Within WC, a (110) slab of CdO (with a thickness of about 9 Å) is found to have an electron affinity χ of 5.2 eV.
Within rev-vdW-DF2, a 2D sheet of PbBr2 (space group P-3m1) (2L) is found to have an electron affinity χ of 4.5 eV.
Within HSE06@PBE, the (110) surface of In2Si2O7 (space group C2/m) (15.4 Å thick film) is found to have an electron affinity χ of 4.2 eV.
Within PBE+D3(BJ), a 2D sheet of Sb2SeSTe (space group P2/m) (2L) is found to have an electron affinity χ of 4.7 eV.
Within DFT (PBE), the (11-20) surface of HgSiN2 (space group P3m1) (4.7 Å film) (remark: doubtful: the cells may differ in a second way, such as a distortion that only some of them made, so their differences needn't come from the stated change) is found to have an electron affinity χ of 5.4 eV.
Within DFT (PBE), the (0001) surface of beta-Ge3N4 (7.8 Å thick film) is found to have an electron affinity χ of 5.2 eV.
Within PBE+D3, the (111) surface of antifluorite Li2Se (space group Fm-3m) (13.7 Å thick film) is found to have an electron affinity χ of 1.3 eV.
The (010) surface of NbAlO4 (space group Pbcn) (5.6 Å thick film) was studied in DFT (PBE), where its electron affinity χ equals 3.6 eV.
Measurements on V2O5 (Pmmn) find an electron affinity of 6.46 eV. Within PBE+D3(BJ), a 2D sheet of α-V2O5 (space group Pmmn) (layer number N = 1) is found to have an electron affinity χ of 6.7 eV.
Experiment gives InCuSe2 (chalcopyrite, I-42d) an electron affinity of 4.6 eV (p-type). Within AM05, the (110) surface of chalcopyrite InCuSe2 (space group I-42d) (4.2 Å thick film) is found to have an electron affinity χ of 3.9 eV.
Within PBE+D3(BJ), a 2D sheet of AlInCdS4 (space group R3m) (layer number N = 1) (remark: doubtful) is found to have an electron affinity χ of 4.1 eV.
A 2D sheet of As2Sb2Se3Te3 was studied in DFT (PBE) (remark: doubtful), where its electron affinity χ equals 4.2 eV.
The (100) surface of AlGa4P5 (space group Imm2) (5.8 Å thick film) was studied in PBE0@PBE, where its electron affinity χ equals 4.5 eV.
Within DFT (PBEsol), the (11-20) surface of ZnCdO2 (space group R3m) (10.0 Å thick film) is found to have an electron affinity χ of 5.0 eV.
Within DFT (PBE), the (110) surface of zinc-blende AlP (space group F-43m) (11.7 Å film) is found to have an electron affinity χ of 4.4 eV.
Within DFT (PBE), the (11-20) surface of HfSiC2 (space group R3m) (5.0 Å thick film) is found to have an electron affinity χ of 3.6 eV.
Experiment gives InN (P63mc) an electron affinity of 5.8 eV (approximate value). Within DFT (PBE), the (110) surface of cubic InN (14.1 Å thick film) is found to have an electron affinity χ of 4.7 eV.
The (0001) surface of Si3As3N (space group P63/m) (9.6 Å film) was studied in DFT (r2SCAN), where its electron affinity χ equals 4.1 eV.
The (110) surface of zincblende SiGe (space group F-43m) (d_slab = 6.0 Å, hydrogen termination) was studied in HSE06@PBE, where its electron affinity χ equals 2.9 eV.
Within DFT (PBEsol), the (010) surface of AlGa5P6 (space group Cm) (5.8 Å thick film) is found to have an electron affinity χ of 5.2 eV.
Within LAK, the (11-20) surface of Al3AsSb2 (space group P3m1) (10.6 Å thick film) is found to have an electron affinity χ of 4.2 eV.
Within PBE+D3(BJ), a sheet of HfSSe (space group P3m1) (4 layers) (remark: doubtful) is found to have an electron affinity χ of 5.2 eV.
The (100) surface of ZnMg3O4 (space group I4/mmm) (10.7 Å thick film) was studied in DFT (LDA), where its electron affinity χ equals 2.5 eV.
The (010) surface of Pb2SSe (space group C2/m) (8.4 Å film) was studied in HSE06@PBE, where its electron affinity χ equals 3.3 eV.